Simulation summary

| compound | system | theory | remark | thermochemical threshold energy at 0 K [eV] |
|---|---|---|---|---|
| the gas-phase dissociative ionization e⁻ + RuCp(allyl) → Ru(allyl) + Cp⁺ + 2 e⁻ | - | ωB97M-V//ωB97X-D3(BJ) | not checked against measurements | 12.65 |
| dissociative electron capture by Al(CF3)Cl2 in the gas phase giving AlCl2 + CF3⁻ | - | ωB97M-V//ωB97X-D3(BJ) | not checked against measurements | 1.55 |
| gas-phase dissociative ionization e⁻ + Mo(CO)4(NMe3) → Mo(CO)4 + NMe3⁺ + 2 e⁻ | - | PBE0-D3(BJ)//ωB97X-D3(BJ) | not checked against measurements | 8.97 |
| dissociative electron ionization of gaseous (InI3)2 to InI3⁺, neutral InI3 and 2 electrons | - | ωB97M-V//ωB97X-D3(BJ) | not checked against measurements | 10.28 |
| gas-phase dissociative ionization e⁻ + pyrimidine → C4H3N2⁺ (SMILES [c]1cncnc1) + H + 2 e⁻ | - | PBE0-D3(BJ)//ωB97X-D3(BJ) | - | 13.69 |
| gas-phase ion-pair formation e⁻ + SiCl2(NMe3) → SiCl(NMe3)⁺ + Cl⁻ + e⁻ | - | PBE0-D3(BJ)//ωB97X-D3(BJ) | not checked against measurements | 6.78 |
| the gas-phase ion-pair formation e⁻ + BCl(NMe3) → BCl⁻ + NMe3⁺ + e⁻ | - | r2SCAN-D4//ωB97X-D3(BJ) | not checked against measurements | 7.90 |
| reaction Se(OH)(g) + e⁻ → Se⁺(g) + OH⁻(g) + e⁻ | - | B2GP-PLYP-D3(BJ)//ωB97X-D3(BJ) | not checked against measurements | 10.65 |
| gas-phase DI process e⁻ + RuI(CO)4 → 2e⁻ + RuI(CO)3⁺ + CO | - | ωB97M-V//ωB97X-D3(BJ) | not checked against measurements | 8.93 |
| gas-phase EI fragmentation MoCl3Br2 + e⁻ → [MoCl3Br]⁺ + Br + 2e⁻ | - | CCSD(T)//ωB97X-D3(BJ) | not checked against measurements; some of this molecule's thresholds have a large triples correction | 9.94 |
| gas-phase dissociative electron attachment e⁻ + ScCl3(OMe2) → ScCl2(OMe2)⁻ + Cl | - | r2SCAN-D4//ωB97X-D3(BJ) | not checked against measurements; a ground state's spin is unsure | 5.04 |
| the gas-phase dissociative ionization e⁻ + Ir(MeCp)(C2H4) → Ir(MeCp)⁺ + C2H4 + 2 e⁻ | - | ωB97M-V//ωB97X-D3(BJ) | not checked against measurements | 9.15 |
| electron-induced ion-pair dissociation of gaseous NiCl2(NH3) into NH3⁺ and NiCl2⁻ | - | r2SCAN-D4//ωB97X-D3(BJ) | not checked against measurements | 8.47 |
| electron-impact dissociative attachment of WOBr2 gas forming WOBr and Br⁻ | - | ωB97M-V//ωB97X-D3(BJ) | not checked against measurements; a ground state's spin is unsure | 0.76 |
| the gas-phase ion-pair formation e⁻ + GeCl3(dmae) → GeCl2(dmae)⁺ + Cl⁻ + e⁻ | dmae: 2-dimethylaminoethoxo | B2GP-PLYP-D3(BJ)//ωB97X-D3(BJ) | not checked against measurements | 5.81 |
| gas-phase dissociative ionization e⁻ + Mo(EtCp)2H2 → Mo(EtCp)2H⁺ + H + 2 e⁻ | - | B2GP-PLYP-D3(BJ)//ωB97X-D3(BJ) | not checked against measurements; a ground state's spin is unsure | 8.75 |
| the gas-phase ion-pair formation e⁻ + InCl(OH2) → In(OH2)⁺ + Cl⁻ + e⁻ | - | CCSD(T)//ωB97X-D3(BJ) | not checked against measurements | 6.09 |
| electron-induced dipolar dissociation of gaseous BCl2(NSi2H6) into BCl2⁺ and NSi2H6⁻ | - | CCSD(T)//ωB97X-D3(BJ) | not checked against measurements | 10.18 |
| gas-phase dissociative electron attachment e⁻ + TiCp(OMe) → TiCp + OCH3⁻ | - | B2GP-PLYP-D3(BJ)//ωB97X-D3(BJ) | not checked against measurements; a ground state's spin is unsure | 3.59 |
| the gas-phase ion-pair formation e⁻ + Zr(NMe2)(OH)2 → Zr(OH)2⁺ + NMe2⁻ + e⁻ | - | r2SCAN-D4//ωB97X-D3(BJ) | not checked against measurements | 9.57 |
| SeF2 + O⁺ + 2e⁻ channel in the electron ionization of gas-phase SeOF2 | - | PBE0-D3(BJ)//ωB97X-D3(BJ) | not checked against measurements | 18.30 |
| gas-phase dissociative electron attachment e⁻ + GaHEt → GaH + C2H5⁻ | - | CCSD(T)//ωB97X-D3(BJ) | not checked against measurements | 1.47 |
| gas-phase dissociative electron attachment e⁻ + SnCl3(acac) → SnCl2(acac)⁻ + Cl | acac: acetylacetonato | r2SCAN-D4//ωB97X-D3(BJ) | not checked against measurements | 0.19 |
| gas-phase dissociative electron attachment e⁻ + Ni(MeCp)H → Ni(MeCp)⁻ + H | - | PBE0-D3(BJ)//ωB97X-D3(BJ) | not checked against measurements; a ground state's spin is unsure | 2.12 |